* InAl5As6 [C222]: HSE06 hybrid DFT E_f -0.58 eV atom⁻¹
* LaNi2Ga [P63/mmc]: DFT (PBEsol) E_f -0.51 eV atom⁻¹
* Sc3HfAl2Rh6 [Immm]: BLYP (remark: doubtful: it includes the strain energy of another functional's geometry) E_f -1.05 eV atom⁻¹
* CsK2ScP2O8 [P-3m1]: r²SCAN+D3(BJ)-ATM E_f -2.83 eV atom⁻¹
* CuGaS2 [R-3m]: SCAN (remark: doubtful: it includes the strain energy of another functional's geometry) E_f -0.46 eV atom⁻¹
* YNiAs [P6_3/mmc]: PET-OMat-S (machine-learned potential) E_f -1.06 eV atom⁻¹
* GeHgSeTe [P-6m2]: r²SCAN+rVV10 E_f 0.06 eV atom⁻¹
* AuMgCuZn [F-43m]: SCAN+rVV10 (remark: doubtful: it includes the strain energy of another functional's geometry) E_f -0.30 eV atom⁻¹
* ScAu2Sb [I4/mmm]: mBEEF E_f -0.63 eV atom⁻¹
* LiZrIrPb [F-43m]: HSE06 hybrid DFT E_f -0.69 eV atom⁻¹
* NaAg2TlCl6 [R3]: PET-OMat-S (machine-learned potential) E_f -0.98 eV atom⁻¹
* YSc3Cu4Si4 [C2/m]: BEEF-vdW E_f -0.60 eV atom⁻¹
* KTlCu2Br3Cl [P1]: DFT (PBEsol) E_f -0.86 eV atom⁻¹
* In6P3As2Sb [P3m1]: r2SCAN meta-GGA E_f -0.32 eV atom⁻¹
* Ba3P2O2Te6 [P-3m1]: r2SCAN meta-GGA E_f -1.37 eV atom⁻¹
* Cs2RuZnC6N6 [Fm-3m]: r2SCAN meta-GGA E_f -0.31 eV atom⁻¹
* K2H2S [C2/c]: PET-MAD-S 1.6 (machine-learned potential) E_f -0.76 eV atom⁻¹
* Zr2IrCo3 [R-3m]: PET-OMat-S (machine-learned potential) E_f -0.48 eV atom⁻¹
* Ra2CdSeO6 [Fm-3m]: HSE06 hybrid DFT E_f -1.63 eV atom⁻¹
* CeTeCl [P4/nmm]: r2SCAN meta-GGA E_f -2.12 eV atom⁻¹
* ordered Ba0.8Ca0.2Te [I4/mmm]: PET-OMat-S (machine-learned potential) E_f -1.73 eV atom⁻¹
* SrCo3Ga2 [P6/mmm]: PET-OMat-S (machine-learned potential) E_f -0.14 eV atom⁻¹
* BaSrTlTaO6 [F-43m]: r2SCAN meta-GGA E_f -2.63 eV atom⁻¹
* In3AlAs2Sb2 [Pmm2]: GAM E_f 0.04 eV atom⁻¹